Calculated properties

compound  system  theory  remark  electron barrier (interface that the polarization points away from) [eV]  electron barrier (interface that the polarization points toward) [eV]  hole barrier (interface that the polarization points away from) [eV]  hole barrier (interface that the polarization points toward) [eV]
tetragonal (P4mm) BaTiO3(001) sandwiched between RuO2-terminated SrRuO3(001) electrodes under short-circuit conditions  17 cation planes thick, ending in BaO, cubic perovskite SrRuO3 strained to fit the film, abrupt single-domain model, with La in place of all the outermost cations at its top interface, polarized away from the top interface, reached by spontaneous reversal from the opposite polarity  LDA on r²SCAN+rVV10 geometries  the same calculation in HSE06 missed its lab check; sensitive to spin; a band edge is near the Fermi level in r2SCAN+rVV10, so carriers may spill into the film  0.16  -0.08  1.61  1.85
tetragonal PbTiO3(001) thin film (space group P4mm) with silver (001) top and bottom electrodes shorted together  17 cation planes thick, ending in PbO, fcc Ag strained to fit the film, abrupt single-domain model  RPBE on r²SCAN+rVV10 geometries  the same calculation in HSE06 missed its lab check; the electrode is strained by up to 5.0%; sensitive to the k-mesh; a band edge is near the Fermi level in r2SCAN+rVV10, so carriers may spill into the film  1.39  0.02  0.31  1.69
a shorted capacitor of wurtzite GaN (0001) between Zr-ended ZrN(111) electrodes  8 cation planes thick, rock-salt ZrN strained to fit the film, abrupt single-domain model  LDA on r²SCAN+rVV10 geometries  the same calculation in HSE06 missed its lab check; carriers spilled into the film in r2SCAN+rVV10, so barriers and fields reflect a pinned band edge, not the interface; in GaN, electron barriers came out too high and hole barriers too low  -0.92  0.57  2.84  1.36
orthorhombic (Pca2_1) Hf0.5Zr0.5O2(001) ferroelectric capacitor with Mo(110) electrodes at zero bias  abrupt-interface single-domain slab with 8 cation planes, ordered cation arrangement, film lattice imposed in plane on bcc Mo, zero of polarization at cubic fluorite, 1/2 H inserted at the top interface per topmost cation, P toward the top electrode  r²SCAN+rVV10  the same calculation in HSE06 missed its lab check  1.70  1.82  2.91  2.79
orthorhombic (Pca2_1) Hf0.5Zr0.5O2(111) ferroelectric capacitor with Ru(0001) electrodes at zero bias  6-cation-layer ordered-alloy film, hcp Ru coherently strained to it, single domain, abrupt interfaces, cubic fluorite as the polarization reference, 1/2 O added at the top contact per cation of the outermost layer, polarized downward  PBEsol on r²SCAN+rVV10 geometries  the same calculation in HSE06 missed its lab check  2.00  1.78  2.01  2.23
a shorted capacitor of polar (Pca21) Hf0.5Zr0.5O2 (001) between W(110) electrodes  8 cation planes thick, ordered alloy, bcc W strained to fit the film, abrupt single-domain model, polarization counted from cubic fluorite, with 1 O removed for each outermost cation at its top interface, polarized toward the top interface  RPBE on r²SCAN+rVV10 geometries  the same calculation in HSE06 missed its lab check  1.21  0.41  2.91  3.72
tetragonal BaTiO3(001) thin film (space group P4mm) with vanadium (001) top and bottom electrodes shorted together  17 cation planes thick, ending in BaO, bcc V strained to fit the film, abrupt single-domain model, polarity named as it started  LDA on r²SCAN+rVV10 geometries  the same calculation in HSE06 missed its lab check; the electrode is strained by up to 5.9%; the film lost most of its polarization as it relaxed; carriers spilled into the film in r2SCAN+rVV10, so barriers and fields reflect a pinned band edge, not the interface; rough, as the potential in the film isn't linear  -0.46  -0.48  2.17  2.19
shorted capacitor of wurtzite Al0.67Sc0.33N (0001) on Ti-ended TiN(111) and under Al(111)  8 cation planes thick, ordered alloy with zigzag chains of the rarer cation, rock-salt TiN and fcc Al strained to fit the film, abrupt single-domain model, polarized toward the top interface  PBEsol with a finer k-mesh on r²SCAN+rVV10 geometries  the same calculation in HSE06 missed its lab check; the bottom electrode is strained by up to 5.6%  0.44  0.85  2.39  1.98
Al(111)/wz-Al0.67Sc0.33N(0001)/Al(111) heterostructure under short-circuit conditions  8 cation planes thick, ordered alloy with zigzag chains of the rarer cation, fcc Al strained to fit the film, abrupt single-domain model, with 2/3 N added for each outermost cation at its top interface, polarized toward the top interface  PBEsol with a finer k-mesh on r²SCAN+rVV10 geometries  the same calculation in HSE06 missed its lab check; an electrode reconstructed  0.73  0.74  2.14  2.13
wurtzite Al0.67Sc0.33N(0001) film sandwiched between Ti-terminated TiN(111) electrodes under short-circuit conditions  8 cation planes thick, ordered alloy with zigzag chains of the rarer cation, at -2% biaxial strain, rock-salt TiN strained to fit the film, abrupt single-domain model  r²SCAN+rVV10  the same calculation in HSE06 missed its lab check; the electrode is strained by up to 7.5%  0.92  2.12  2.74  1.54
wurtzite AlN(0001) film sandwiched between N-terminated VN(111) electrodes under short-circuit conditions  8 cation layers thick, rock-salt VN strained to match the film, abrupt interfaces, single domain  spin-polarized r²SCAN+rVV10 on geometries relaxed without spin  the same calculation in HSE06 missed its lab check; the electrode is strained by up to 5.6%; an electrode reconstructed  3.58  4.10  1.37  0.85
short-circuited capacitor of tetragonal P4mm BaTiO3(001) with Co-terminated CoAl(001) electrodes  17 cation layers, TiO2-terminated, CsCl-type CoAl strained to match the film, abrupt interfaces, single domain  spin-polarized r²SCAN+rVV10 on geometries relaxed without spin  the same calculation in HSE06 missed its lab check; carriers spilled into the film in r2SCAN+rVV10, so barriers and fields reflect a pinned band edge, not the interface  0.53  -0.05  1.68  2.26
tetragonal BaTiO3(001) thin film (space group P4mm) with silver (001) top and bottom electrodes shorted together  17 cation planes thick, ending in BaO, fcc Ag strained to fit the film, abrupt single-domain model  r²SCAN+rVV10  the same calculation in HSE06 missed its lab check; sensitive to the k-mesh  1.25  0.49  0.96  1.72
wurtzite AlN(0001) thin film sandwiched between NbN(110) electrodes under short-circuit conditions  8 cation layers thick, rock-salt NbN strained to match the film, abrupt interfaces, single domain  PBEsol on r²SCAN+rVV10 geometries  the same calculation in HSE06 missed its lab check  2.53  1.88  1.67  2.32
short-circuited capacitor of tetragonal P4mm KNbO3(001) with Ru-terminated RuAl(001) electrodes  17 cation layers, KO-terminated, CsCl-type RuAl strained to match the film, abrupt interfaces, single domain  TASK on r²SCAN+rVV10 geometries  the same calculation in HSE06 missed its lab check; the electrode is strained by up to 5.8%; sensitive to the k-mesh; carriers spilled into the film in r2SCAN+rVV10, so barriers and fields reflect a pinned band edge, not the interface  0.18  -0.34  2.26  2.78
a shorted capacitor of tetragonal (P4mm) KNbO3 (001) between TiC(001) electrodes  16 cation planes thick, ending in NbO2 below and KO above, rock-salt TiC strained to fit the film, abrupt single-domain model, polarized away from the top interface  LDA on r²SCAN+rVV10 geometries  the same calculation in HSE06 missed its lab check; the electrode is strained by up to 8.1%; sensitive to the k-mesh; carriers spilled into the film in r2SCAN+rVV10, so barriers and fields reflect a pinned band edge, not the interface  0.06  -0.46  1.46  1.97
Mo(110)/wz-Al0.67Sc0.33N(0001)/Mo(110) heterostructure under short-circuit conditions  8 cation planes thick, ordered alloy with zigzag chains of the rarer cation, bcc Mo strained to fit the film, abrupt single-domain model, with 2/3 N added for each outermost cation at its top interface, polarized toward the top interface  TASK on r²SCAN+rVV10 geometries  the same calculation in HSE06 missed its lab check  1.40  2.02  2.61  1.99
tetragonal PbTiO3(001) thin film (space group P4mm) with palladium (001) top and bottom electrodes shorted together  17 cation planes thick, ending in TiO2, fcc Pd strained to fit the film, abrupt single-domain model  spin-polarized r²SCAN+rVV10 on geometries relaxed without spin  the same calculation in HSE06 missed its lab check; carriers spilled into the film in r2SCAN+rVV10, so barriers and fields reflect a pinned band edge, not the interface  1.12  -0.06  0.88  2.06
orthorhombic (Pca2_1) ZrO2(001) ferroelectric capacitor with Mo(110) electrodes at zero bias  ferroelectric thickness 8 cation layers, mismatch strain applied to the bcc Mo metal, abrupt junctions, one domain, P referred to centrosymmetric cubic fluorite  RPBE on r²SCAN+rVV10 geometries  the same calculation in HSE06 missed its lab check  1.30  1.11  2.65  2.84
a shorted capacitor of polar (Pca21) ZrO2 (001) between Ag(111) electrodes  8 cation planes thick, fcc Ag strained to fit the film, abrupt single-domain model, polarization counted from cubic fluorite  PBEsol on r²SCAN+rVV10 geometries  the same calculation in HSE06 missed its lab check; the electrode is strained by up to 5.3%  1.82  1.66  2.09  2.25
(001)-oriented polar orthorhombic Hf0.5Zr0.5O2 (space group Pca2_1) between short-circuited titanium-terminated TiN(111) electrodes  8 cation planes thick, ordered alloy, rock-salt TiN strained to fit the film, abrupt single-domain model, polarization counted from cubic fluorite, with 1 O added for each outermost cation at its top interface, polarized toward the top interface  r²SCAN+rVV10  the same calculation in HSE06 missed its lab check; a band edge is near the Fermi level in r2SCAN+rVV10, so carriers may spill into the film  0.87  0.27  3.74  4.34
Pt(111)/wz-Al0.67Sc0.33N(0001)/Pt(111) heterostructure under short-circuit conditions  8 cation planes thick, ordered alloy with zigzag chains of the rarer cation, fcc Pt strained to fit the film, abrupt single-domain model, with 1/3 N removed and 1/3 O added for each outermost cation at its top interface, polarized toward the top interface  TASK on r²SCAN+rVV10 geometries  the same calculation in HSE06 missed its lab check  2.28  1.89  1.58  1.98
tetragonal (P4mm) PbTiO3(001) sandwiched between SrO-terminated SrRuO3(001) electrodes under short-circuit conditions  17 cation planes thick, ending in TiO2, cubic perovskite SrRuO3 strained to fit the film, abrupt single-domain model, with Sn in place of all the outermost cations at its top interface, polarized toward the top interface  LDA on r²SCAN+rVV10 geometries  the same calculation in HSE06 missed its lab check; sensitive to spin; a band edge is near the Fermi level in r2SCAN+rVV10, so carriers may spill into the film  0.94  -0.22  0.56  1.72
a shorted capacitor of tetragonal (P4mm) PbTiO3 (001) between Pt(001) electrodes  17 cation planes thick, ending in TiO2, fcc Pt strained to fit the film, abrupt single-domain model  RPBE on r²SCAN+rVV10 geometries  the same calculation in HSE06 missed its lab check; a band edge may be pinned at the Fermi level  0.68  0.20  1.08  1.56
a shorted capacitor of polar (Pca21) ZrO2 (001) between O-ended RuO2(100) electrodes  8 cation planes thick, rutile RuO2 strained to fit the film, abrupt single-domain model, polarization counted from cubic fluorite, polarity named as it started  PBEsol on r²SCAN+rVV10 geometries  the same calculation in HSE06 missed its lab check; the film's middle turned into the tetragonal phase; an electrode reconstructed; sensitive to spin  2.31  2.38  1.74  1.68
orthorhombic (Pca2_1) ZrO2(001) ferroelectric capacitor with Ta(110) electrodes at zero bias  ferroelectric thickness 8 cation layers, mismatch strain applied to the bcc Ta metal, abrupt junctions, one domain, P referred to centrosymmetric cubic fluorite  PBEsol with a finer k-mesh on r²SCAN+rVV10 geometries  the same calculation in HSE06 missed its lab check  0.89  1.05  2.98  2.82
tetragonal (P4mm) PbZr0.5Ti0.5O3(001) sandwiched between SrO-terminated SrNbO3(001) electrodes under short-circuit conditions  17 cation planes thick, ending in (Zr,Ti)O2, ordered alloy, cubic perovskite SrNbO3 strained to fit the film, abrupt single-domain model  spin-polarized r²SCAN+rVV10 on geometries relaxed without spin  the same calculation in HSE06 missed its lab check; sensitive to the k-mesh; carriers spilled into the film in r2SCAN+rVV10, so barriers and fields reflect a pinned band edge, not the interface  0.39  -0.37  2.43  3.18
a shorted capacitor of wurtzite AlN (0001) between C-ended TaC(111) electrodes  8 cation planes thick, rock-salt TaC strained to fit the film, abrupt single-domain model  LDA on r²SCAN+rVV10 geometries  the same calculation in HSE06 missed its lab check  1.36  2.92  3.00  1.45
FE HfO2(111) (Pca2_1) between (111)-oriented iridium plates with no voltage across them  6 cation layers thick, fcc Ir strained to match the film, abrupt interfaces, single domain, polarization referenced to cubic fluorite  r²SCAN+rVV10  the same calculation in HSE06 missed its lab check  2.45  2.59  2.48  2.35
a shorted capacitor of wurtzite Al0.75Sc0.25N (0001) between B-ended ZrB2(0001) electrodes  8 cation planes thick, ordered alloy with zigzag chains of the rarer cation, AlB2-type ZrB2 strained to fit the film, abrupt single-domain model  HSE06 band edges on the r²SCAN+rVV10 line-up  this method missed its lab check  2.04  3.22  3.18  1.99
tetragonal BaTiO3(001) thin film (space group P4mm) with gold (001) top and bottom electrodes shorted together  thickness 16 cation planes, terminated by TiO2 at the lower and BaO at the upper interface, face-centered cubic gold strained to match the film, abrupt junctions, single domain, P spontaneously reversed to point to the top electrode  RPBE on r²SCAN+rVV10 geometries  the same calculation in HSE06 missed its lab check; sensitive to the k-mesh; a band edge is near the Fermi level in r2SCAN+rVV10, so carriers may spill into the film  0.13  0.26  1.78  1.65
MFM capacitor of o-phase (Pca21) Hf0.5Zr0.5O2 (001) with its TaN(001) top and bottom electrodes shorted  tFE = 8 cation layers, ordered cations, B1-TaN strained to the FE lattice, abrupt monodomain model, P vs. cubic fluorite  r²SCAN+rVV10  the same calculation in HSE06 missed its lab check; the electrode is strained by up to 6.9%  1.38  1.02  3.23  3.58